First-principles data

PET-OMAD-S (machine-learned potential) run on orthorhombic CaIrCu in Imma finished: polycrystalline shear modulus in the Voigt-Reuss-Hill approximation = 55.38 GPa, Hill-averaged Young's modulus = 144.3 GPa, Poisson's ratio νH in the Hill approximation = 0.303, longitudinal wave speed cL in a polycrystal = 4.457 km/s, transverse wave speed cT in a polycrystalline solid = 2.371 km/s, θD from elastic constants = 309.1 K
PET-OMat-S (machine-learned potential) run on cubic HfPtCuIn in F-43m finished: polycrystalline shear modulus in the Voigt-Reuss-Hill approximation = 35.31 GPa, Hill-averaged Young's modulus = 98.04 GPa, c11 = 161.4 GPa, c12 = 138.8 GPa, c44 = 72.05 GPa, Poisson's ratio νH in the Hill approximation = 0.388
HSE06+D3(BJ) run on monoclinic MgSb2F8 in C2/m finished: polycrystalline shear modulus in the Voigt-Reuss-Hill approximation = 18.41 GPa, Hill-averaged Young's modulus = 47.69 GPa, Poisson's ratio νH in the Hill approximation = 0.295
r2SCAN meta-GGA run on orthorhombic CSi7 in Pmm2 finished: polycrystalline shear modulus in the Voigt-Reuss-Hill approximation = 80.54 GPa, Hill-averaged Young's modulus = 194.1 GPa, Poisson's ratio νH in the Hill approximation = 0.205, theoretical Vickers hardness (Hv, empirical model) = 12.16 GPa, longitudinal wave speed cL in a polycrystal = 9.305 km/s, transverse wave speed cT in a polycrystalline solid = 5.668 km/s
DFT (PBEsol) run on monoclinic HgTlGaSnBr4 in Cm finished: polycrystalline shear modulus in the Voigt-Reuss-Hill approximation = 7.75 GPa, Hill-averaged Young's modulus = 20.44 GPa, Poisson's ratio νH in the Hill approximation = 0.319, longitudinal wave speed cL in a polycrystal = 2.152 km/s, transverse wave speed cT in a polycrystalline solid = 1.111 km/s
SevenNet-l3i5+D3(BJ) (machine-learned potential) run on tetragonal Sr2HgO3 in I4/mmm finished: polycrystalline shear modulus in the Voigt-Reuss-Hill approximation = 46.83 GPa, Hill-averaged Young's modulus = 119.5 GPa, c11 = 140.2 GPa, c12 = 60.67 GPa, c13 = 53.97 GPa, c33 = 186.9 GPa
PET-OMAD-S (machine-learned potential) run on Zr2TiN in P63/mmc finished: polycrystalline shear modulus in the Voigt-Reuss-Hill approximation = 63.63 GPa, Hill-averaged Young's modulus = 163.2 GPa, c11 = 239.8 GPa, c12 = 91.03 GPa, c13 = 62.29 GPa, c33 = 220.4 GPa
DFT (PBEsol) run on monoclinic ordered Ba1.5SrCa0.5SiCl2 in C2 (remark: doubtful: it relaxed to a cell whose proportions differ from the given one's by over 8%) finished: polycrystalline shear modulus in the Voigt-Reuss-Hill approximation = 12.11 GPa, Hill-averaged Young's modulus = 31.13 GPa, maximum phonon frequency at Γ (simulation cell) = 245.5 1/cm, Ba2SrSiCl2–SrCa2SiCl2 mixing energy (Immm endmembers as reference) = 5.870 meV atom⁻¹, Poisson's ratio νH in the Hill approximation = 0.285, longitudinal wave speed cL in a polycrystal = 3.331 km/s